r2SCAN+rVV10 predicts that the reaction HfCl4 → HfCl3* + Cl* on clean (111) facet of Cu (slab cell with a surface area of 0.88 nm²) has a QTAIM charge of the reacting Cu atom at the transition state of 0.01 e, a QTAIM charge of the reacting Hf atom at the transition state of 2.20 e and a QTAIM charge of the reacting Cl atom at the transition state of -0.59 e.
ωB97M-V//PBE0-D3(BJ) gives the gas-phase reaction AlH2Br → AlHBr + H (remark: not checked against measurements) a DH_298 (bond dissociation enthalpy) of 353.1 kJ/mol, a reaction free energy at 298 K and 1 bar of 317 kJ/mol, a reaction free energy at 500 K and 1 bar of 293 kJ/mol and a reaction free energy at 700 K and 1 bar of 267 kJ/mol.
r2SCAN+rVV10 gives t-Hf0.5Zr0.5O2 (space group P42/nmc) with 12.5% V on the cation sublattice and 3.12% compensating cation vacancies per cation site (zero pressure, one Zr14Hf13V4O64 SQS) (remark: the tetragonal cell is distorted, and is tetragonal only on average) an average AIM (Bader) charge of V of 2.32 e, an average AIM (Bader) charge of Hf of 2.73 e, an average AIM (Bader) charge of Zr of 2.69 e and an average AIM (Bader) charge of O of -1.29 e.
r2SCAN+rVV10 gives wurtzite-structure AlN with 41.7% of its cation sites occupied by Gd (0 GPa, Al28Gd20N48 quasirandom supercell, single configuration, one polar domain) (remark: this method missed its lab check) a piezoelectric strain coefficient d33 of 19.1 pm/V, a piezoelectric strain coefficient d31 of -9.0 pm/V, a piezoelectric strain coefficient d15 of -7.6 pm/V and a d33,f of a substrate-clamped film along the c axis of 9.05 pm/V.
HSE06 on r2SCAN geometries gives a Zn atom (bonded to 4 O; 3.83 Å from the defect) at an O vacancy (charge 0; the missing O was bonded to 1 In, 1 Ga and 2 Zn; nearest metals Zn at 1.5 Å, Ga at 2.0 Å, Zn at 2.3 Å, In at 2.9 Å and Ga at 3.3 Å) in amorphous InGaZnO4 (remark: such values missed their lab check; a learned potential made the glass) a ⁶⁷Zn quadrupole coupling C_Q (eQV_zz/h) of 20.5 MHz.
r2SCAN+rVV10 gives wurtzite AlN with Zn on 33.3% of the cation sites and Ta on 16.7% of the cation sites (stress-free, one quasi-random Al24Zn16Ta8N48 cell, single domain) (remark: not checked against measurements; linear only in small strains) an elastic constant C11 of 289 GPa, an elastic constant C12 of 130 GPa, an elastic constant C13 of 110 GPa, an elastic constant C33 of 227 GPa and an elastic constant C44 of 81 GPa.
scalar-relativistic r2SCAN predicts that an isolated neutral K–Ni atom pair (positive sign corresponds to δ+ on Ni, lowest electronic state obtained) has a dipole moment with the atoms 1.8 Å apart of -5.58 D, a dipole moment with the atoms 2 Å apart of -6.17 D and a dipole moment with the atoms 2.2 Å apart of -6.43 D.
PBE0-D3(BJ)//ωB97X-D3(BJ) gives the entrance-channel complex of the gas-phase Co(CO)3 + NH3 → CoH(NH2)(CO)3 oxidative addition (doublet spin state) (remark: not checked against measurements) an enthalpy at 298 K with respect to the infinitely separated reactants of -69.1 kJ/mol.